Within GGA-PBEsol, tetragonal Hf₀.₅Zr₀.₅O₂ in P42/nmc with Mo at 12.5% of the cation sites and cation vacancies at 6.25% of the cation sites for charge neutrality (stress-free, Zr₁₄Hf₁₂Mo₄O₆₄ SQS supercell, one configuration) (remark: not checked against measurements; the tetragonal cell is distorted, and is tetragonal only on average) is found to have a shortest pseudocubic lattice parameter of 5.062 Å, an intermediate axis length of the pseudocubic unit cell of 5.066 Å and a longest pseudocubic lattice constant of 5.249 Å.

Within r2SCAN+rVV10, m-ZrO₂ (P21/c) (polar-phase (111) in-plane lattice, ε_∥ = 0%, this phase in its lowest-energy epitaxial orientation) (remark: not checked against measurements; the monoclinic phase is strongly distorted) is found to have a shortest pseudocubic lattice parameter of 5.093 Å, an intermediate axis length of the pseudocubic unit cell of 5.193 Å and a longest pseudocubic lattice constant of 5.408 Å.

Within r2SCAN+rVV10, antipolar Pbca-Hf₀.₅Zr₀.₅O₂ with 18.8% of the host cations replaced by aluminum and 4.69% of the oxygen sites left vacant to compensate (stress-free, Hf₁₃Zr₁₃Al₆O₆₁ SQS supercell, one configuration) (remark: not checked against measurements) is found to have a shortest pseudocubic lattice parameter of 4.994 Å, an intermediate axis length of the pseudocubic unit cell of 5.016 Å and a longest pseudocubic lattice constant of 5.147 Å.

monoclinic (P21/c) Hf0.5Zr0.5O2 with N on 1.56% of the anion sites and F on 1.56% of the anion sites (stress-free, Hf₁₆Zr₁₆O₆₂NF SQS supercell, one configuration) was studied in GGA-PBEsol (remark: not checked against measurements), where its shortest pseudocubic lattice parameter equals 5.123 Å, its intermediate axis length of the pseudocubic unit cell equals 5.189 Å and its longest pseudocubic lattice constant equals 5.294 Å.

antipolar orthorhombic (Pbca) Hf0.5Zr0.5O2 (clamped to the polar phase's (001) plane at +1% biaxial strain, in its own lowest orientation, one quasi-random Hf16Zr16O64 cell) was studied in r²SCAN (remark: not checked against measurements), where its shortest pseudocubic lattice parameter equals 4.988 Å, its intermediate axis length of the pseudocubic unit cell equals 5.101 Å and its longest pseudocubic lattice constant equals 5.319 Å.

Within r2SCAN+rVV10, P42/nmc tetragonal Hf₀.₅Zr₀.₅O₂, Sc on 6.25% of cation sites, compensating O vacancies on 1.56% of O sites (epitaxially strained to the (111) plane of the polar phase at +1% biaxial strain, in its own lowest-energy orientation, single Hf₁₅Zr₁₅Sc₂O₆₃ SQS) (remark: not checked against measurements) is found to have a shortest pseudocubic lattice parameter of 5.084 Å, an intermediate axis length of the pseudocubic unit cell of 5.085 Å and a longest pseudocubic lattice constant of 5.188 Å.

P42/nmc-phase ZrO₂ with 6.25% Ga and 6.25% Sc cation substitution, compensated by vacancies on 3.12% of the O sites (stress-free, Zr₂₈Ga₂Sc₂O₆₂ SQS supercell, one configuration) was studied in r2SCAN+rVV10 (remark: not checked against measurements), where its shortest pseudocubic lattice parameter equals 5.082 Å, its intermediate axis length of the pseudocubic unit cell equals 5.090 Å and its longest pseudocubic lattice constant equals 5.101 Å.

m-HfO₂ (P21/c) with Si on 6.25% of cation sites, arranged so the dopants fill neighbouring cation planes in turn, the planes normal to the polar phase's b axis (variable-cell relaxation to zero stress, Hf₃₀Si₂O₆₄ supercell) was studied in r²SCAN (remark: not checked against measurements), where its shortest pseudocubic lattice parameter equals 5.092 Å, its intermediate axis length of the pseudocubic unit cell equals 5.118 Å and its longest pseudocubic lattice constant equals 5.334 Å.

Within GGA-PBEsol, antipolar Pbca-Hf₀.₅Zr₀.₅O₂ with 3.12% of the host cations replaced by calcium and 1.56% of the oxygen sites left vacant to compensate (epitaxially strained to the (001) plane of the polar phase at 0% biaxial strain, in its own lowest-energy orientation, single Zr₁₆Hf₁₅CaO₆₃ SQS) (remark: not checked against measurements) is found to have a shortest pseudocubic lattice parameter of 5.039 Å, an intermediate axis length of the pseudocubic unit cell of 5.069 Å and a longest pseudocubic lattice constant of 5.245 Å.

Within r2SCAN+rVV10, Sc-substituted m-phase HfO₂ (P21/c) with a Sc cation fraction of 6.25% and a compensating O-vacancy fraction of 1.56% (epitaxially strained to the (001) plane of the polar phase at 0% biaxial strain, in its own lowest-energy orientation, single Hf₃₀Sc₂O₆₃ SQS) (remark: not checked against measurements) is found to have a shortest pseudocubic lattice parameter of 5.019 Å, an intermediate axis length of the pseudocubic unit cell of 5.224 Å and a longest pseudocubic lattice constant of 5.250 Å.

Within GGA-PBEsol, ZrO₂:In,Ta (6.25 and 6.25 cat%, respectively) in the monoclinic P21/c phase (stress-free, Zr₂₈In₂Ta₂O₆₄ SQS supercell, one configuration) (remark: not checked against measurements) is found to have a shortest pseudocubic lattice parameter of 5.122 Å, an intermediate axis length of the pseudocubic unit cell of 5.205 Å and a longest pseudocubic lattice constant of 5.292 Å.

antipolar orthorhombic (Pbca) HfO2 with La on 12.5% of the cation sites and compensating vacancies on 3.12% of the O sites (stress-free, one quasi-random Hf28La4O62 cell) was studied in r2SCAN+rVV10 (remark: not checked against measurements), where its shortest pseudocubic lattice parameter equals 5.054 Å, its intermediate axis length of the pseudocubic unit cell equals 5.143 Å and its longest pseudocubic lattice constant equals 5.278 Å.

Within r²SCAN, monoclinic (P21/c) Hf0.5Zr0.5O2 with uncompensated vacancies on 1.56% of the O sites (clamped to the polar phase's (111) plane at +2% biaxial strain, in its own lowest orientation, one quasi-random Hf16Zr16O63 cell) (remark: not checked against measurements) is found to have a shortest pseudocubic lattice parameter of 4.964 Å, an intermediate axis length of the pseudocubic unit cell of 5.122 Å and a longest pseudocubic lattice constant of 5.332 Å.

Ca-substituted m-phase Hf₀.₅Zr₀.₅O₂ (P21/c) with a Ca cation fraction of 3.12% and a compensating O-vacancy fraction of 1.56% (stress-free, Zr₁₆Hf₁₅CaO₆₃ SQS supercell, one configuration) was studied in r2SCAN+rVV10 (remark: not checked against measurements), where its shortest pseudocubic lattice parameter equals 5.123 Å, its intermediate axis length of the pseudocubic unit cell equals 5.209 Å and its longest pseudocubic lattice constant equals 5.292 Å.

Within r²SCAN, monoclinic (P21/c) Hf0.5Zr0.5O2 with Cd on 9.38% of the cation sites and compensating vacancies on 4.69% of the O sites (stress-free, one quasi-random Zr15Hf14Cd3O61 cell) (remark: not checked against measurements) is found to have a shortest pseudocubic lattice parameter of 5.165 Å, an intermediate axis length of the pseudocubic unit cell of 5.180 Å and a longest pseudocubic lattice constant of 5.322 Å.

antipolar Pbca-Hf₀.₅Zr₀.₅O₂ with 3.12% of the host cations replaced by magnesium and 1.56% of the oxygen sites left vacant to compensate (epitaxially strained to the (111) plane of the polar phase at -1% biaxial strain, in its own lowest-energy orientation, single Zr₁₆Hf₁₅MgO₆₃ SQS) was studied in r2SCAN+rVV10 (remark: not checked against measurements), where its shortest pseudocubic lattice parameter equals 5.004 Å, its intermediate axis length of the pseudocubic unit cell equals 5.059 Å and its longest pseudocubic lattice constant equals 5.222 Å.

non-polar orthorhombic (Pbcn) Hf0.5Zr0.5O2 with Sc on 6.25% of the cation sites, compensating vacancies on 1.56% of the O sites and uncompensated vacancies on 1.56% of the O sites (stress-free, Hf₁₅Zr₁₅Sc₂O₆₂ SQS supercell, one configuration) was studied in r2SCAN+rVV10 (remark: not checked against measurements; a structure wasn't relaxed in its final electronic state; an electronic state is unsure), where its shortest pseudocubic lattice parameter equals 4.980 Å, its intermediate axis length of the pseudocubic unit cell equals 5.190 Å and its longest pseudocubic lattice constant equals 5.634 Å.

Within r2SCAN+rVV10, monoclinic (P21/c) HfO₂ where La and Sc occupy 6.25% and 6.25% of the cation sites and compensating vacancies occupy 3.12% of the O sites (stress-free, Hf₂₈La₂Sc₂O₆₂ SQS supercell, one configuration) (remark: not checked against measurements) is found to have a shortest pseudocubic lattice parameter of 5.124 Å, an intermediate axis length of the pseudocubic unit cell of 5.198 Å and a longest pseudocubic lattice constant of 5.268 Å.

Within r2SCAN+rVV10, Y-substituted m-phase HfO₂ (P21/c) with an Y cation fraction of 6.25% and a compensating O-vacancy fraction of 1.56% (epitaxially strained to the (001) plane of the polar phase at +3% biaxial strain, in its own lowest-energy orientation, single Hf₃₀Y₂O₆₃ SQS) (remark: not checked against measurements) is found to have a shortest pseudocubic lattice parameter of 5.093 Å, an intermediate axis length of the pseudocubic unit cell of 5.185 Å and a longest pseudocubic lattice constant of 5.402 Å.

Within LDA, Sr-substituted m-phase Hf₀.₅Zr₀.₅O₂ (P21/c) with a Sr cation fraction of 3.12% and a compensating O-vacancy fraction of 1.56% (epitaxially strained to the (001) plane of the polar phase at -1% biaxial strain, in its own lowest-energy orientation, single Zr₁₆Hf₁₅SrO₆₃ SQS) (remark: not checked against measurements) is found to have a shortest pseudocubic lattice parameter of 4.953 Å, an intermediate axis length of the pseudocubic unit cell of 5.155 Å and a longest pseudocubic lattice constant of 5.276 Å.

Ge-substituted Hf₀.₅Zr₀.₅O₂ (monoclinic, P21/c) with a Ge cation fraction of 6.25% (stress-free, Hf₁₅Zr₁₅Ge₂O₆₄ SQS supercell, one configuration) was studied in HSE (remark: not checked against measurements), where its shortest pseudocubic lattice parameter equals 5.119 Å, its intermediate axis length of the pseudocubic unit cell equals 5.135 Å and its longest pseudocubic lattice constant equals 5.339 Å.

Within GGA-PBEsol, Al-substituted m-phase Hf₀.₅Zr₀.₅O₂ (P21/c) with an Al cation fraction of 6.25% and a compensating O-vacancy fraction of 1.56% (epitaxially strained to the (001) plane of the polar phase at -3% biaxial strain, in its own lowest-energy orientation, single Hf₁₅Zr₁₅Al₂O₆₃ SQS) (remark: not checked against measurements) is found to have a shortest pseudocubic lattice parameter of 4.864 Å, an intermediate axis length of the pseudocubic unit cell of 5.073 Å and a longest pseudocubic lattice constant of 5.390 Å.

Within r2SCAN+rVV10, gadolinium and tantalum co-doped ZrO₂, antipolar orthorhombic phase (Pbca), at 12.5% and 12.5% of cation sites, respectively (stress-free, Zr₂₄Gd₄Ta₄O₆₄ SQS supercell, one configuration) (remark: not checked against measurements) is found to have a shortest pseudocubic lattice parameter of 5.057 Å, an intermediate axis length of the pseudocubic unit cell of 5.110 Å and a longest pseudocubic lattice constant of 5.271 Å.

Within GGA-PBEsol, tetragonal (P42/nmc) Hf0.5Zr0.5O2 with Al on 12.5% of the cation sites, Ce on 6.25% of the cation sites and compensating vacancies on 3.12% of the O sites (stress-free, one quasi-random Hf13Zr13Al4Ce2O62 cell) (remark: not checked against measurements; the tetragonal cell is distorted, and is tetragonal only on average) is found to have a shortest pseudocubic lattice parameter of 5.064 Å, an intermediate axis length of the pseudocubic unit cell of 5.069 Å and a longest pseudocubic lattice constant of 5.191 Å.